r2SCAN meta-GGA gives the V_O decorated with 2 H near the interface between SiO2 and the (11-20) face of 4H-SiC (0.6 Å deep in a-SiO2, measured from interface 1) (remark: one site in one model; the passivant doesn't stay bonded at the defect; involves a charge that breaks a bond of the interface's own; not checked against measurements) a binding energy (positive if bound) relative to 2 separate atoms of interstitial H 2.1 Å into the amorphous SiO2 (Fermi level at mid-gap of 4H-SiC) of 1.05 eV and a binding energy (positive if bound) relative to 2 separate atoms of interstitial H 2.1 Å into the amorphous SiO2 (Fermi level at the CBM of 4H-SiC) of -0.84 eV.